Calculated properties

titanium orthosilicate [Cmmm] was studied in PBEsol, where its atomic volume equals 9.2 Å³/atom.
CdLaScO4 [I4mm] was studied in mBJ, where its calculated min. direct gap equals 2.252 eV.
A sheet of HfSn2SSe5 (+0.75% biaxial strain in its plane) was studied in LDA, where its ionization potential (IP) equals 6.01 eV.
MgCd2NiO4 [P3m1] was studied in LDA, where its DOS within ~0.2 eV of EF equals 0.257 states/eV per atom, its spin polarisation near the Fermi level equals -66.39 % and its maximum spin magnetic moment on a single atom equals 1.462 μ_B.
Within PBEsol, Fe4 Ni3 Pt1 [P4/mmm] (+4.5% shear strain between [001] and [110]) is found to have a net magnetization of 1.59 μB per atom.
Within LDA, Mo2TeS3 [Cm] (+2% uniaxial strain along [001]) is found to have a me* of 0.60 m0.
N8 Ta5 V3 [Fmm2] was studied in PBE, where its DOS within ~0.4 eV of EF equals 0.126 states/eV per atom.
Within r2SCAN, N2 Nb1 V1 [P-6m2] is found to have a DOS within ~0.4 eV of EF of 0.269 states/eV per atom.
Within PBEsol, Co11 Hf1 Y1 [Imm2] (+2.25% shear strain between [001] and [010]) is found to have a mean nearest-neighbor separation of 2.376 Å, a min. Y–1NN distance of 2.744 Å and a longest Y–neighbour distance in the first coordination sphere of 3.253 Å.
Within LDA, Co1 Se4 V1 [Cmmm] (at 7.5 GPa) is found to have a length of lattice vector a of 7.690 Å, a length of lattice vector b of 7.852 Å, a c-axis length of 3.391 Å, a ρ_calc of 6.906 g/cm3, a mean nearest-neighbor separation of 2.283 Å and a min. Se–1NN distance of 2.269 Å.
La1 Lu1 Ru6 Si4 [P6/mmm] (at 4.5 GPa) was studied in r2SCAN, where its DOS within ~0.4 eV of EF equals 0.745 states/eV per atom.
Within PBE, AuCuSnBi [Pmm2] is found to have an atomic volume of 23.1 Å³/atom.